Computed values

Compound; Space group; Case; Method; Result
Sb₄Sc₂V₃; #139; -; r2SCAN+rVV10; volume 20.6 Å³/atom
Li2Co2Rh2Ga5; R-3m; -; r²SCAN; volume 13.0 Å³/atom
As₅Rh₃W; #116; -; r2SCAN+rVV10; volume 16.7 Å³/atom
Ca₂O₇RuSb; #74; -; HSE06; "largest atomic moment 1.64 μB; magnetisation 0.00 T; lead of parallel spins over the best other order -18 meV per magnetic atom"
CrCuO₄Ti; #2; -; r2SCAN+U; volume 11.9 Å³/atom
InMo₆Se₈ Chevrel phase; -; -; r²SCAN; formation energy -0.58 eV/atom
N₄NiTh₄; #139; -; r²SCAN; "mean linear thermal expansion at 300 K in the full quasi-harmonic approximation by r2SCAN 6.8 10⁻⁶/K; share of the positive part of the expansion at 300 K that modes with a negative Grüneisen parameter cancel, by r2SCAN 0.00 %; lowest thermal expansion in any direction at 300 K by r2SCAN 6.4 10⁻⁶/K; highest thermal expansion in any direction at 300 K by r2SCAN 7.1 10⁻⁶/K"
LiLa2In3; P6/mmm; -; r²SCAN; calculated band gap 0.00 eV
AgC₂GaSc₆; #225; -; GGA-PBEsol; formation energy -0.54 eV/atom
BCTa₂; #63; (010) slab; r²SCAN; work function 4.42 eV
In₂SbTe₅; #12; -; r2SCAN+rVV10; volume 37.0 Å³/atom
Li2CoP4O12; P-1; -; HSE06; formation energy -2.28 eV/atom
TeSO; P-62m; -; r2SCAN+rVV10; formation energy -0.30 eV/atom
Mn₄Nb₃Si₄Zr; #6; (111) slab; r²SCAN; surface energy 2.36 J/m2
In₂NiO₅; #135; -; r2SCAN+U; net magnetic moment 0.00 μB/atom
As₂MnZn₂; #72; -; r²SCAN; formation energy -0.24 eV/atom